Calculated properties

r2SCAN+rVV10//rev-vdW-DF2 gives the reaction Ir(EtCp)(chd)* → Ir(cyclo[CH2CHCHCHCHCH])(EtCp)* + H* on Ir(111) precovered with 3.7 NH per nm² (1.61 nm² cell, chd: 1,3-cyclohexadiene) (remark: the same calculation in rev-vdW-DF2 missed its lab check on clean surfaces' barriers; the layer has a lower arrangement that the search missed; the search may have missed a lower arrangement of the layer; any barrier to entering the layer is left out) a transition-state energy referenced to the vapor-phase reactant of -0.24 eV.

r2SCAN predicts that the Ta-N pair (Ta on Ru's site and interstitial N) in Ru (space group P63/mmc) (96-site supercell, 2.05 Å apart, sharing 4 host neighbours, N beside 5 Ru) has a change in relaxation volume upon pair formation of -0.3 Å³, a maximum host-atom displacement of 0.15 Å, a Ta Bader charge of 1.48 e, a d_min(Ta-Ru) of 2.61 Å, an off-center displacement of Ta of 0.12 Å and a N Bader charge of -1.20 e.